| Crystal | Space group | Method | Remark | E_form [eV atom⁻¹] |
|---|---|---|---|---|
| Hf2SnAs3 | P-4m2 | DFT (LDA) | doubtful: it includes the strain energy of another functional's geometry | -0.65 |